Computed values

r2SCAN + one-dimensional multiphonon theory with HSE06 coupling predicts that O on N's site in Si2N2O (space group Cmc21) (net spin 0 μB at charge +1 and 1 μB at charge 0) (remark: one charge is never the lowest (negative U); one vibration describes it poorly; such values missed their lab check badly, and real capture can be far faster) has a direct non-radiative multiphonon capture cross-section for holes at 300 K, defect initially in charge state 0 of 5.1e-19 cm².
hybrid DFT (HSE06) gives the point defect Mn_Mg in cubic magnesium monoxide (space group Fm-3m) (charge +2, spin 3/2, about Oh symmetry, nucleus: Mg with 6 O at 2.06 to 2.13 Å, 3.0 Å from the atom with the most spin, mean of 12 alike) (remark: the isotropic part lacks core polarization) a smallest-magnitude principal value of the ²⁵Mg hyperfine tensor of -0.33 MHz, a ²⁵Mg principal hyperfine coupling constant of intermediate magnitude of -0.34 MHz and a largest-magnitude principal value of the ²⁵Mg hyperfine tensor of -0.94 MHz.
r2SCAN+rVV10 predicts that the band of the bend of SH bonded to Ge (the lower in wavenumber of 2 such; one mode per cell) at the reacting site before the step S-H* + SiMe3(NMe2) → S-SiMe3* + HNMe2 on Ge(100)-(2×1):H,SH (one of each per dimer, SH at the same end of every dimer in a row) (slab model with a cell area of 1.3 nm²) has a harmonic frequency ω of 696 cm-1 and a harmonic vibrational frequency upon H-to-D isotopic substitution of 507 cm-1.
optB88-vdW//rev-vdW-DF2 predicts that the reaction CoCp2(g) + CH3CH2OH(g) → Co(s) + 2 CpH(g) + CH3CHO(g) (remark: this method missed its lab check, putting depositions too far uphill) has a ΔE_elec of reaction of 0.44 eV, a reaction free energy at 200 °C with each gas at 1 bar of -0.45 eV, a reaction free energy at 300 °C with each gas at 1 bar of -0.62 eV and a reaction free energy at 400 °C with each gas at 1 bar of -0.77 eV.